Computed values

Task: estimate the HSE06 on r²SCAN geometries result for an In atom (bonded to 5 O; 2.47 Å from the defect) at an O vacancy (charge +2; the missing O was bonded to 3 In; nearest metals In at 2.3 Å, In at 2.4 Å, In at 2.5 Å, In at 2.8 Å and Ga at 3.7 Å) in amorphous indium-gallium oxide (3:1 In:Ga) (remark: such values missed their lab check, which had only other elements; a learned potential made the glass).
Answer: quadrupole coupling C_Q of ¹¹⁵In 202 MHz

Q: What does DFT-r2SCAN give for an In atom (bonded to 6 O at 2.11 to 2.46 Å) in amorphous In-Ga-Zn-O (In:Ga:Zn = 2:1:1) (quenched sample no. 7, free of defects) (remark: such values missed their lab check, which had only other elements; a learned potential made the glass)?
A: The quadrupole coupling C_Q of ¹¹⁵In is 169 MHz and the field-gradient asymmetry η is 0.27.

Q: What does r²SCAN on r²SCAN+rVV10 geometries give for Y in place of Al at the 180° domain wall on (21-30) in wurtzite AlN (an IDB* with a kink every 2½ cells, whose step moves those kinks, charge 0, one defect per 123 Å² of wall) (remark: not checked against measurements)?
A: The binding energy to the wall (positive if they attract) is 0.072 eV and the size of its energy difference between the two domains is 0.000 eV.

Q: What does r²SCAN ΔSCF on r²SCAN+rVV10 geometries give for a surface O atom (bonded to Ti, and to Ti of the adsorbate; accepting an H bond from O; level with the adsorbate-free surface's top heavy atom) beside the adsorbed product of the step O-H* + Ti(NMe2)4 → O-Ti(NMe2)3* + HNMe2 on OH-terminated anatase TiO2(001) (4.7 terminal OH nm⁻²) (surface coverage 0.78 nm⁻²) (remark: its lab check passed, but had no case like this; the real surface's full reconstruction is left out; the product may have lower forms)?
A: The core-level O 1s binding energy (from the vacuum level of the adsorbate-free surface, calibrated to one measured line) is 535.60 eV, the core-level O 1s binding-energy shift (relative to the substrate's own line) is -0.05 eV, the initial-state part of the O 1s shift (relative to the substrate's own line) is -0.36 eV and the final-state (screening) part of the O 1s shift (relative to the substrate's own line) is 0.31 eV.

Q: What does RPBE//rev-vdW-DF2 give for the reaction SiF* → F* + Si* on Si-terminated MnP-type RhSi(011) (axes b < a < c) (remark: not checked against measurements)?
A: The reaction energy (each species adsorbed separately) is -0.29 eV.

Q: What does DFT-r2SCAN give for an In atom (neighbours O at 2.08, 2.09, 2.14, 2.25, 2.30 and 2.47 Å; nearest metal Zn at 3.19 Å; 5.2 Å from the defect) at an O vacancy (charge +1; the missing O was bonded to 2 In, 1 Ga and 1 Zn; nearest metals Ga at 1.7 Å, In at 2.4 Å, Zn at 2.6 Å, In at 2.8 Å and Zn at 3.2 Å) in a-InGaZnO4 (remark: not checked against measurements; a learned potential made the glass; this method's Ga and In couplings were 30 to 70% too small in two measured radicals; the isotropic part lacks core polarization; this form is never the stable one in HSE06)?
A: The isotropic ¹¹⁵In hyperfine coupling is 59.7 MHz, the principal ¹¹⁵In hyperfine value (smallest in size) is 58.3 MHz, the principal ¹¹⁵In hyperfine value (middle in size) is 58.4 MHz and the principal ¹¹⁵In hyperfine value (largest in size) is 62.3 MHz.

Q: What does optB88-vdW//rev-vdW-DF2 give for CH3 adsorbed on Si-terminated PtSi(011) (axes b < a < c) (remark: the same calculation in rev-vdW-DF2 missed its lab check)?
A: The adsorption energy (negative if bound) is -2.99 eV and the formation energy (against CH4(g) and H2(g)) is -0.58 eV.

Q: What does binary-encounter-Bethe (BEB) theory on Hartree-Fock orbitals with an ωB97M-V threshold give for gaseous SnCl2(AsH3) (name: (arsine)dichlorotin) (remark: not checked against measurements)?
A: The electron-impact ionization rate coefficient (Maxwellian electrons, kT = 2 eV) is 5.2e-16 m³/s, the electron-impact ionization rate coefficient (Maxwellian electrons, kT = 3 eV) is 4.1e-15 m³/s, the electron-impact ionization rate coefficient (Maxwellian electrons, kT = 5 eV) is 2.5e-14 m³/s and the electron-impact ionization rate coefficient (Maxwellian electrons, kT = 10 eV) is 1.2e-13 m³/s.

Task: estimate the r²SCAN+rVV10 result for a stack of MoSe2, MoSe2 and WSe2 (bottom to top) in AbA BcB AbA stacking (sites lettered from the bottom, anions in capitals, strained to a common lattice) (remark: not checked against measurements).
Answer: valence band maximum relative to the vacuum above (at Γ) -5.185 eV, share of the valence band maximum on layer 1 from the bottom 14 %, share of the valence band maximum on layer 2 from the bottom 56 %, share of the valence band maximum on layer 3 from the bottom 30 %, conduction band minimum relative to the vacuum above (at K) -3.965 eV and share of the conduction band minimum on layer 1 from the bottom 100 %

Q: What does rev-vdW-DF2//r²SCAN+rVV10 give for the reaction [C4H9O3P]H* + Mo(NtBu)2(NMe2)2 → [C4H9O3P]Mo(NtBu)2(NMe2)* + HNMe2 (Mo(NtBu)2(NMe2)2 = bis(tert-butylimido)bis(dimethylamido)molybdenum) at a full inhibitor layer of butylphosphonic acid (bound by BuPO3H2 + OH* → PC4H10O3* + H2O; 5.4 per nm²) on a-Al2O3 with an OH site density of 7.2 sites/nm² (slab cell with a surface area of 1.11 nm²) (remark: not checked against measurements; one patch of a glass that a learned potential made; the reference layer relaxed to a lower form; the slab has a lower form)?
A: The transition-state energy (relative to the separated reactants) is 0.47 eV.

Task: estimate the RPBE//rev-vdW-DF2 result for the adsorbed Ta(CO)4 species on the N-terminated (10-11) facet of ε-phase TaN (remark: the same calculation in rev-vdW-DF2 missed its lab check).
Answer: formation energy (against Ta(s), CH4(g), H2O(g) and H2(g)) 5.55 eV

Task: estimate the r²SCAN-D4//ωB97X-D3(BJ) result for the gas-phase dissociative electron attachment e⁻ + CuCp(OH2) → Cu(OH2)⁻ (as loosely held pieces) + Cp (remark: not checked against measurements).
Answer: thermochemical threshold energy at 0 K 1.55 eV